| Crystal | Case | Theory | Remark | Dissociation energy at 0 K [eV] |
|---|---|---|---|---|
| gas-phase dissociation YH(NMe2)2⁻ → YH(NMe2) + NMe2⁻ | - | ωB97M-V//ωB97X-D3(BJ) | not checked against measurements | 3.60 |
| gas-phase dissociation ScH(tBu)2⁻ (rearranged) → Sc(tBu)2⁻ + H | - | ωB97M-V//ωB97X-D3(BJ) | not checked against measurements | 2.98 |
| gas-phase dissociation MgCpPh⁻ → MgCp + Ph⁻ | - | ωB97M-V//ωB97X-D3(BJ) | not checked against measurements | 2.15 |
| the gas-phase dissociation Fe(C2Me2)(CO)4⁻ (in loosely held pieces) → Fe(CO)4⁻ + MeC≡CMe | C2Me2: 2-butyne | ωB97M-V//ωB97X-D3(BJ) | not checked against measurements; the double hybrid and the other functionals disagree | 0.12 |
| the gas-phase dissociation NbCl4(OiPr)⁺ → NbCl3(OiPr)⁺ + Cl | - | ωB97M-V//ωB97X-D3(BJ) | not checked against measurements; the ion is at best metastable | 0.51 |
| gas-phase dissociation Mo(CO)5(py)⁻ → Mo(CO)4(py)⁻ + CO | py: pyridine | ωB97M-V//ωB97X-D3(BJ) | not checked against measurements | 1.18 |